First-principles data

Within RPBE, the (H(i)–V(W)) defect complex in 2H-WS2 (P63/mmc) (2H phase, experimental lattice parameters, -2 charge state, Cs symmetry) is found to have a bond length H-S (at the defect) of 1.362 Å.